Simulation summary

Within HSE06 on r²SCAN geometries, interstitial Al in amorphous La$_2$Hf$_2$O$_7$ (Fermi level at the middle of the band gap) (remark: not checked against measurements; a learned potential made the glass) is found to have a most stable charge state of 3 e.
interstitial Rh in amorphous GeO$_2$ (average of the lowest-energy sites of the cells) was studied in PBEsol on r²SCAN geometries (remark: not checked against measurements; a learned potential made the glass), where its trap level E$_t$ − E$_v$ (3+/2+) equals 0.27 eV and its trap level E$_t$ − E$_v$ (0/-) equals 2.74 eV.
the decomposition of TaCl$_5$* to TaCl$_4$* + Cl* over aluminum-terminated Al$_3$Ta(110) with preadsorbed hydrogen (17.2 atoms/nm²) (in-plane cell area 1.4 nm²) was studied in RPBE//rev-vdW-DF2 (remark: the surface itself rearranges; the search may have missed a lower arrangement of the layer; may include a further rebuilding of the surface; any barrier to entering the layer is left out), where its apparent activation energy relative to the gas-phase reactant equals -0.23 eV.
The etch step H(g) → H (on the site's neighbour Si), with the surface's Si-Si parted (the first reaction of H• near the Si-Si back bond of (*Si)2(*SiH)SiH; biaxially strained by +2%) on Si(100)-(2×1), with one H on each dimer atom (1.23 nm² cell) was studied in r²SCAN+rVV10, where its r(Si–H) (newly formed bond, product) equals 1.51 Å.